a single Al adatom on Cu(110) under 1.5% of biaxial compression was studied in transition-state theory on r2SCAN+rVV10 (remark: not checked against measurements), where its rate per path of hopping in the easiest direction (25 °C) equals 2.6e+08 s⁻¹, its rate per path of hopping in the easiest direction (100 °C) equals 1.8e+09 s⁻¹, its rate per path of hopping in the easiest direction (250 °C) equals 1.6e+10 s⁻¹ and its rate per path of hopping in the easiest direction (400 °C) equals 5.3e+10 s⁻¹.
dissociative electron attachment to gas-phase ScCl₃(py) yielding Cl⁻ and ScCl₂(py) (py: pyridine) was studied in r2SCAN-D4//ωB97X-D3(BJ) (remark: not checked against measurements), where its thermochemical threshold energy at 0 K equals 1.74 eV.
Within r2SCAN on HSE06 geometries, the (V_Al–Y_Al) defect complex in wurtzite aluminum nitride (charge 0, spin 3/2, about Cs symmetry, nucleus: N with 3 Al at 1.87 to 1.89 Å, with the most spin, mean of 2 alike) (remark: in a test radical the isotropic part was over 25% off the all-electron value) is found to have an isotropic ¹⁴N hyperfine coupling a of 16.9 MHz and an axial ¹⁴N hyperfine coupling b (A∥ = a + 2b) of 12.0 MHz.
ZrO₂:(Y,Mo) in the polar Pca2₁ phase, on 6.25% and 3.12% of cation sites respectively (σ = 0, Zr₂₉Y₂MoO₆₄ SQS (one configuration), homogeneous P reversal through Pbcm, O anions traversing the metal planes) was studied in r2SCAN meta-GGA (remark: not checked against measurements), where its switching barrier equals 139.3 meV per formula unit, its energy of the reversed state relative to the start, with the dopants left in place equals 1.9 meV per formula unit and its spontaneous polarization (half the charge switched along c) equals 68.9 μC/cm².
The reaction Si-H* + SiH(NMe2)3 → Si-SiH(NMe2)2* + HNMe2 (ligand exchange on a hydrogen-ended surface) on silicon (111) surface with one Si–H bond per top-layer atom (simulation cell of area 1.15 nm²) was studied in HSE06-D3(BJ)//r2SCAN+rVV10 (remark: not checked against measurements), where its adsorption energy before reaction (negative if bound) equals -0.66 eV, its reaction energy (from the separated reactants to the separated products) equals 0.01 eV, its reaction energy (from the separated reactants to the adsorbed products, before desorption) equals -0.42 eV and its desorption energy of the gaseous product equals 0.43 eV.
the system of one O atom and an unsupported 1H-MoS₂ monolayer with one vacant S site in its upper face was studied in rev-vdW-DF2 on r2SCAN+rVV10 geometries (remark: r2SCAN+rVV10 missed the one such barrier measured; bonds of the sheet break open; the guest pulls one of the sheet's atoms from its place; assumes that the spin changes freely; partly strain, at r2SCAN+rVV10's lattice constant), where its barrier to pass through the sheet from where it lands (from above) equals 6.18 eV and its barrier to pass through the sheet from where it lands (from below) equals 2.63 eV.
An Al atom (in C4H10AlO2; bonded to 2 O, and to 3 O of the surface) of the adsorbed product of the step O-AlMe(OiPr)* + H2O2 → O-Al(OMe)(OiPr)* + H2O (earlier: AlMe2(OiPr) monomer binds at O-H and loses Me as CH4) on hydroxylated α-Al2O3(0001), with 15.3 bridging OH per nm² (coverage 0.73 per nm²) was studied in HSE06 ΔSCF on r2SCAN+rVV10 geometries (remark: not checked against measurements; the product may have lower forms), where its core-level Al 2p3/2 binding-energy shift (relative to Al bonded to O and 2 C in gaseous AlMe2(OiPr)) equals -1.84 eV.
Within HSE06 hybrid DFT, an O monovacancy near the interface of Al₂O₃-capped, In-terminated InP(001) (3.3 Å into the amorphous Al2O3 from interface 2, the lower cation-terminated (001) face of InP against Al2O3, at a site bonded to 3 Al) (remark: one site in one model; one charge is only metastable; a nearby site is lower; a lower state of another sort isn't counted; includes a wider rearrangement of the stack; a lower structure may be missing; this method missed its lab check; includes rebonding) is found to have a mass-weighted displacement ΔQ between the charge states (+2/+1) of 14.3 amu^½ Å.
Within rev-vdW-DF2, the reaction Al(MeCp)(CH3)2* → Al(MeCp)(CH3)* + CH3* on Al-terminated D023-ZrAl3(110) (remark: this method puts whole depositions too far uphill) is found to have a reaction energy (each species adsorbed separately) of -0.08 eV.
Si₂H₆(ads) → 2 SiH₃(ads) on Ru(0001) with 5.9 preadsorbed Cl atoms per nm² (A = 1.02 nm²) was studied in optB88-vdW//rev-vdW-DF2 (remark: the same calculation in rev-vdW-DF2 missed its lab check on clean surfaces' barriers; an adsorbate has partly split; it may split as it lands; the barrier may be too low, as DFT didn't follow the whole path), where its activation barrier from the adsorbed reactant equals 0.43 eV.
The Cu_Mo + B_i defect complex in molybdenum (Mo) in No. 229 (supercell: 108 sites, separation: 1.87 Å, shared host neighbors: none, Mo neighbors of B: 5) was studied in PBEsol on rescaled r2SCAN geometries (remark: not checked against measurements; the interaction reaches far, so further shells and periodic images may matter), where its binding energy (positive if they attract) equals 1.049 eV.
Within r2SCAN meta-GGA, an O atom (bonded to 3 Ga and 1 Zn at 1.88 to 2.29 Å) in amorphous In-Ga-Zn oxide (In:Ga:Zn = 1:2:1) (defect-free, quenched sample 8) (remark: such values missed their lab check; a learned potential made the glass) is found to have a quadrupole coupling C_Q of ¹⁷O of 3.34 MHz and a field-gradient asymmetry η of 0.74.
Within transition-state theory with Eckart tunneling on r2SCAN-D4//ωB97X-D3(BJ), the gas-phase Cp protonolysis CpTa(CO)4 + N₂H₄ → Ta(NH₂NH)(CO)₄ + CpH (remark: the same calculation in ωB97M-V missed its lab check on rates) is found to have a log10 of the rate constant in cm³ molecule⁻¹ s⁻¹ (100 °C, high-pressure limit) of -28.9, a log10 of the rate constant in cm³ molecule⁻¹ s⁻¹ (200 °C, high-pressure limit) of -26.0, a log10 of the rate constant in cm³ molecule⁻¹ s⁻¹ (300 °C, high-pressure limit) of -24.1 and a log10 of the rate constant in cm³ molecule⁻¹ s⁻¹ (400 °C, high-pressure limit) of -22.7.
the reactant complex of the gas-phase oxidative addition Ru(cod)(CO)2 + H2O → RuH(cod)(OH)(CO)2 (singlet; cod: 1,5-cyclooctadiene) was studied in PBE0-D3(BJ)//ωB97X-D3(BJ) (remark: not checked against measurements), where its enthalpy at 298 K relative to the separated reactants equals -24.6 kJ/mol.
The 12 Ga atoms in amorphous InGaZnO_x (In/Ga/Zn molar ratio 4/1/1) (sample 5, generated by quenching, no defect introduced) was studied in HSE06 on r2SCAN geometries (remark: such values missed their lab check; a learned potential made the glass), where its mean size of the quadrupole coupling C_Q of ⁷¹Ga (over all) equals 14.7 MHz, its mean size of the quadrupole coupling C_Q of ⁷¹Ga (over the 7 bonded to 4 O) equals 14.7 MHz and its mean size of the quadrupole coupling C_Q of ⁷¹Ga (over the 5 bonded to 5 O) equals 14.6 MHz.
Within r2SCAN meta-GGA, a freestanding [110]-oriented nanowire, 1.07 nm in diameter, of zirconium nitride (ZrN) in No. 225 (wire stoichiometry Zr₁₂N₁₂, 24 atoms in the 1D unit cell) (remark: magnetic here, unlike the bulk, perhaps spuriously) is found to have a density of states at the Fermi level of 0.351 states/(eV atom).
The (N_O–N_O) defect complex in cubic yttrium oxide (charge +1, spin 1/2, about C2 symmetry, nucleus: N with 1 N at 1.38 Å and 3 Y at 2.27 to 2.48 Å, part of the defect and with the most spin, mean of 2 alike) was studied in HSE06 hybrid DFT, where its net p spin on the atom (in its PAW sphere) equals 0.277 electrons.
The etch step (*Ge)GeBr3 + F(g) → *Ge• + GeBr3F(g) (F• breaking the last Ge-Ge back bond; once the site has reacted with 2 Br2) on Ge(100)-(2×1), with one Br on each dimer atom (1.28 nm² cell) was studied in HSE06-D3(BJ)//r2SCAN+rVV10 with a ωB97M-V cluster correction (remark: not checked against measurements; includes the strain of a crowded layer), where its adsorption energy before reaction (negative if bound) equals -0.66 eV.
Within GGA-PBEsol, perovskite-type BaZrO₃ ((111)-oriented film under +2% biaxial strain, space group R3̄c, pseudocubic setting with a ≤ b ≤ c) (remark: the same calculation in r2SCAN+rVV10 missed its lab check; r2SCAN+rVV10 missed a lab check of how strain shifts anatase's soft mode) is found to have a soft-mode share of the ionic permittivity along a of 0.44 and a soft-mode share of the ionic permittivity along b of 0.44.
The (V_Ga–Ca_Ga) defect complex in wurtzite gallium nitride (M_tot = 1 μ_B at q = -1, M_tot = 2 μ_B at q = -2, metastable state at q = -2) was studied in HISS (remark: one charge is never the lowest (negative U); the pair isn't bound at some charges), where its mass-weighted displacement ΔQ between the charge states (-1/-2) equals 3.23 amu^½ Å and its largest displacement of an atom between the charge states (-1/-2) equals 0.33 Å.
Within HISS, V_O + H near the interface of o-Hf₀.₅Zr₀.₅O₂(100) on amorphous Al₂O₃ (within non-crystalline Al₂O₃, 0.7 Å from interface no. 1) (remark: one site in one model; a metastable level in HSE06; the passivant doesn't stay bonded at the defect; the same calculation in HSE06 missed its lab check) is found to have a transition level above valence band of orthorhombic Hf0.5Zr0.5O2 (+2/+1) of 1.97 eV.
Within LDA on r2SCAN+rVV10 geometries, the short-circuited TiN(111)/Pca2_1-ZrO₂(001)/TiN(111) heterostructure with each electrode terminated by its Ti plane (8 cation planes thick, rock-salt TiN strained to fit the film, abrupt single-domain model, polarization counted from cubic fluorite, polarized from bottom to top, with one O moved from the film's outermost layer into the electrode at the top interface, one per 80 Å², neutral cell) (remark: the same calculation in r2SCAN+rVV10 missed its lab check; an electrode reconstructed; the defect may be spread over several sites) is found to have an energy to move that O into the electrode of -0.40 eV.
A C atom (in C5H9N2, which has no bond to the surface; bonded to 3 H and N; C-N 1.46 Å) of reacted 1,3-dimethylimidazol-2-ylidene (turned into C5H9N2 (with H from the slab, with no bond to the surface)) on amorphous SiO2 with 2.1 OSiMe3 and 2.1 OH per nm² (coverage 0.69 per nm²) was studied in r2SCAN ΔSCF on r2SCAN+rVV10 geometries (remark: its lab check passed, but had no case like this; one small patch, and a learned potential made the glass; the surface is metastable, as it has a lower form; other products may be lower), where its core-level C 1s binding energy (from the vacuum level of the adsorbate-free surface, calibrated to one measured line) equals 291.76 eV.
Within PBE0-D3(BJ)//ωB97X-D3(BJ), the gas-phase dissociation Fe(chd)(CO)3 → Fe(CO)3 + chd (chd: 1,3-cyclohexadiene) (remark: not checked against measurements; the double hybrid and the other functionals disagree) is found to have a bond dissociation energy at 0 K of 2.33 eV.